PBE predicts that Hf4ZrC5 [R-3m] has a ΔHf of -1.00 eV/atom.
r²SCAN gives α-quartz SiO2 [P3221] a ΔHf of -3.02 eV/atom. As measured, it has a formation enthalpy of -217 kcal/mol, or -3.14 eV/atom (α-quartz).